r2SCAN gives Pb$_3$SiO$_6$ (#148) a static dielectric constant of 68.8.